crystal & system & functional & remark & result \\
\hline
alpha-cristobalite SiO2 (101) surface carrying 4.9 × 10¹⁴ single silanols/cm² & band of the antisymmetric deformation of CH3 bonded to O (6 modes per cell) at the reacting site before the step O-Hf(OMe)3* + H2S → O-Hf(OMe)2(SH)* + MeOH (earlier: Hf(OMe)4 monomer binds at O-H and loses OMe as MeOH), 1.6 nm² cell & r²SCAN+rVV10 & such values missed their lab check in r2SCAN+rVV10 & harmonic frequency ω of the band's lowest-frequency mode 1485 cm-1; ω_harm (highest mode of the band) 1490 cm-1 \\
hydroxylated monoclinic HfO2(-111), with 2.3 terminal OH and 2.3 bridging OH per nm² & band of the antisymmetric deformation of CH3 bonded to C (4 modes per cell) at the reacting site after the step O-H* + GaEt3 → O-GaEt2* + C2H6, 1.3 nm² cell & r²SCAN+rVV10 & such values missed their lab check in r2SCAN+rVV10; the product may have lower forms & harmonic frequency ω of the band's lowest-frequency mode 1466 cm-1; ω_harm (highest mode of the band) 1492 cm-1 \\
clean Mo(110) surface & band of the C-H stretch of CH3 bonded to N (the higher in wavenumber of 2 such; 2 modes per cell) at the reacting site after the step SiMe3(NMe2) → SiMe3* + NMe2*, 1.1 nm² cell & r²SCAN+rVV10 & such values missed their lab check in r2SCAN+rVV10; the product may have lower forms & harmonic frequency ω of the band's lowest-frequency mode 2962 cm-1; ω_harm (highest mode of the band) 2967 cm-1 \\
clean Al(111) surface & band of the antisymmetric C-H stretch of CH3 bonded to Al (2 modes per cell) at the reacting site after the step SiMe3* → SiMe2* + Me* (earlier: SiMe3(NMe2) dissociates at its bond to NMe2), 1.1 nm² cell & r²SCAN+rVV10 & such values missed their lab check in r2SCAN+rVV10; the product may have lower forms & harmonic frequency ω of the band's lowest-frequency mode 3060 cm-1; ω_harm (highest mode of the band) 3078 cm-1 \\
otherwise H-terminated Ge(110) & band of the Ge-H stretch of GeH bonded to three Ge (2 modes per cell) beside the reacting site before the step B2H6(g) → BH3* + BH3(g) (at two bonded surface atoms (bare Ge and bare Ge)), 1.4 nm² cell & r²SCAN+rVV10 & - & harmonic frequency ω of the band's lowest-frequency mode 2021 cm-1; ω_harm (highest mode of the band) 2048 cm-1 \\
clean Ag(111) surface & band of the symmetric C-H stretch of CH3 bonded to N (2 modes per cell) at the reacting site after the step SiMe3(NMe2) → SiMe3* + NMe2*, 1.2 nm² cell & r²SCAN+rVV10 & such values missed their lab check in r2SCAN+rVV10; the product may have lower forms & harmonic frequency ω of the band's lowest-frequency mode 2900 cm-1; ω_harm (highest mode of the band) 2904 cm-1 \\
saturated AlN(10-10) with one Al–NH2 bond per topmost Al and one N–H bond per topmost N & band of the rock of NH2 bonded to Al (6 modes per cell) at the reacting site before the step N-H* + HfCl4 → N-HfCl3* + HCl, 0.9 nm² cell & r²SCAN+rVV10 & - & harmonic frequency ω of the band's lowest-frequency mode 730 cm-1; ω_harm (highest mode of the band) 756 cm-1 \\
otherwise H-terminated Si(110) & band of the symmetric Ge-H stretch of GeH3 bonded to Ge (2 modes per cell) at the reacting site after the step Ge2H6(g) → GeH3* + GeH3* (at two bonded surface atoms (bare Ge and bare Ge)), 1.3 nm² cell & r²SCAN+rVV10 & the product may have lower forms & harmonic frequency ω of the band's lowest-frequency mode 2110 cm-1; ω_harm (highest mode of the band) 2115 cm-1; harmonic wavenumber ν̃ probed by a surface-normal electric field 2115 cm-1; harmonic wavenumber ν̃ probed by an in-plane electric field 2110 cm-1 \\
clean Ru(0001) surface & band of the antisymmetric deformation of CH3 bonded to three Ru (2 modes per cell) at the reacting site after the step SiMe3* → SiMe2* + Me* (earlier: SiMe3(NMe2) dissociates at its bond to NMe2), 1.0 nm² cell & r²SCAN+rVV10 & such values missed their lab check in r2SCAN+rVV10; the product may have lower forms & harmonic frequency ω of the band's lowest-frequency mode 1310 cm-1; ω_harm (highest mode of the band) 1324 cm-1 \\
amorphous Si3N4 with 4.3 NH2/nm² and 4.3 NH/nm² & band of the Si-N stretch of NH2 bonded to Si (mixed with the motion of the slab's own bonds; the higher in wavenumber of 2 such; 2 modes per cell) at the reacting site after the step N-H* + SiMe3(NMe2) → N-SiMe3* + HNMe2, 1.2 nm² cell & r²SCAN+rVV10 & such values missed their lab check in r2SCAN+rVV10; one small patch, and a learned potential made the glass; the product may have lower forms & harmonic frequency ω of the band's lowest-frequency mode 850 cm-1; ω_harm (highest mode of the band) 862 cm-1 \\